Simulation summary

1. a 4-atom Zn cluster on bare Ge(100), with buckled dimers (p(2×2)), lowest form found, unreacted with the surface: HSE06+D3(BJ)//r²SCAN+rVV10 (remark: the same calculation in r2SCAN+rVV10 missed its lab check; may include a change of the surface itself) binding energy per atom against isolated adatoms (positive if bound) 0.21 eV, binding energy per atom against free atoms (positive if bound) 1.30 eV, energy to split into adsorbed clusters of 2 and 2 atoms 0.32 eV
2. hydrogen interstitial defect in amorphous In-W-Zn oxide of metal composition In:W:Zn = 3:1:2, site average: DFT-HSE06 (remark: a learned potential made the glass; not checked against measurements; in r2SCAN it would probably ionise first at some sites) lowest single-hop barrier (charge -1, H moves among the metals) 0.89 eV
3. TaN in P-62m, (10-10) surface, ε-phase structure, 18.0 Å slab, with a stepped cut in a cell of 2.91 × 10.40 Å, on one of the slab's two faces, for the outermost N atom: DFT-r2SCAN (remark: r2SCAN probably overstates the clean faces' magnetism; may depend on the slab's thickness) Bader charge -1.46 e, shortest N-Ta distance 1.968 Å
4. CrF$_{3}$ (bulk) in R-3c, etch reaction CrF3(s) + 2 Hhfac(g) → CrF(hfac)2(g) + 2 HF(g): ωB97M-V//r²SCAN+rVV10 (remark: only r2SCAN+rVV10 has a lab check's verdict) overall reaction energy per atom removed 2.11 eV
5. anatase-phase TiO$_{2}$ with 2 In substituted for Ti and 1 O atom removed in a cell of 16 formula units, energetically preferred among sampled configurations, mechanically free: r²SCAN+rVV10 (remark: this method missed its lab check; the rutile cell can't hold a distortion that may lower it; these methods wrongly put other TiO2 phases below rutile) energy relative to the rutile phase 26.3 meV per formula unit
6. β-ZrF$_{4}$ (100) surface, reaction Zr* + 4 F* + N2H4(g) → Zr vacancy + ZrF4(N2H4)(g) at a top Zr atom (originally bonded to 6 F), in-plane supercell area: 1.54 nm2: HSE06-D3(BJ)//r²SCAN+rVV10 (remark: not checked against measurements) overall reaction energy per atom removed 2.07 eV
7. a-GaZnO (Ga:Zn = 5:1), O atom (neighbours Ga at 1.86 Å (which has 4 O), Ga at 1.86 Å (4 O), Ga at 1.90 Å (4 O)), quenched structure 7, no defects, broadening of 1 eV, energy axis shifted so the ZnO peak matches experiment: r²SCAN with a full core hole (remark: such values missed their lab check; a learned potential made the glass) onset of the O K-edge absorption (where the cross-section reaches 0.25 Mb) 533.21 eV, centroid of the O K-edge absorption (over 528 to 548 eV) 538.78 eV, peak energy of the O K-edge absorption (1st of 2 peaks) 535.2 eV, peak energy of the O K-edge absorption (2nd of 2 peaks) 537.5 eV
8. α-cristobalite SiO2(101) with 4.9 single silanols per nm², band of the O-H stretch of OH bonded to Si and Zr (one mode per cell) at the reacting site before the step Zr-O-H* + Hf(NMe2)4 → Zr-O-Hf(NMe2)3* + HNMe2 (earlier: ZrCl4 binds at O-H and loses Cl as HCl, then H2O replaces the grafted group's Cl with OH, releasing HCl (three times)), 1.6 nm² cell: rev-vdW-DF2 mean length of the stretching bonds 0.979 Å
9. amorphous InGaZnO_x (In/Ga/Zn molar ratio 1/3/6), O atom (bonded to 1 Ga and 3 Zn; 1.82 Å from the defect) at an O vacancy with one H 3.7 Å away (charge -1; as H on metal; the missing O was bonded to 1 Ga and 3 Zn; the metals nearest to the vacant site are Ga at 1.3 Å, Ga at 1.7 Å, Zn at 2.3 Å, Zn at 3.3 Å and Zn at 3.4 Å): DFT-r2SCAN (remark: not checked against measurements; a learned potential made the glass; metals trap two of the electrons, and in HSE06 such forms are almost never as stable as charge +1; without the cell's charged background, about 0.2 eV higher per unit of positive charge; with the core hole its sign may differ) initial-state O 1s binding-energy shift (relative to its element's mean in the defect-free film) -0.33 eV, initial-state O 1s binding-energy shift (relative to the same atom without the defect) -0.13 eV
10. the aqueous cleavage of the Ge-Ge bond of Ge(GeH3)3-GeH3 (a cluster model of germanium) by OH⁻ with N(CH3)4⁺, 3 further explicit waters, etchant at 1 mol/L, its parts already together, direct path with no adduct: r²SCAN-D4/SMD//B3LYP-D4 (remark: this method missed its lab check) Gibbs energy of the reactant complex relative to the separated reactants (25 °C) 25.3 kJ/mol, Gibbs energy of the intermediate relative to the separated reactants (with the bond broken and a new group on the center, 25 °C) 90.5 kJ/mol, Gibbs energy of the second transition state relative to the separated reactants (H transfer, 25 °C) 98.5 kJ/mol, Gibbs energy of the product complex relative to the separated reactants (25 °C) 42.3 kJ/mol
11. reaction of SiF$_{3}$NH$_{2}$ with NH$_{3}$ to form SiF$_{2}$(NH$_{2}$)$_{2}$ and HF in the gas phase: ωB97X-D3(BJ) Si-F distance (reacting bond in the first reactant) 1.58 Å, Si-F Mayer bond order (reacting bond in the first reactant) 1.16, Hirshfeld charge on the Si in the first reactant 0.61 e, H-N distance (reacting bond in the second reactant) 1.01 Å, H-N Mayer bond order (reacting bond in the second reactant) 1.00
12. zinc-blende InP in F-43m, O on P's site next to O on P's site, charge +1, spin 1/2, about Cs symmetry, nucleus: P with 4 In at 2.55 to 2.58 Å, 6.14 Å from the atom with the most spin: DFT-HSE06 (remark: this charge is never the stable one; the isotropic part lacks core polarization) isotropic ³¹P hyperfine coupling a 5.37 MHz, axial ³¹P hyperfine coupling b (A∥ = a + 2b) 3.26 MHz